Simulation summary

## tetragonal MnFeAs (No. 129)
r2SCAN meta-GGA results
density: 7.03 g/cm^3
atomization energy per atom: 3.88 eV atom⁻¹
density of states at the Fermi energy: 0.339 per eV per atom

## Li5Ge2 (R-3m)
r2SCAN meta-GGA results
density: 2.89 g/cm^3
E_hull (compound itself excluded from the hull): 0 meV/atom
atomization energy per atom: 2.62 eV atom⁻¹
density of states at the Fermi energy: 0.14 per eV per atom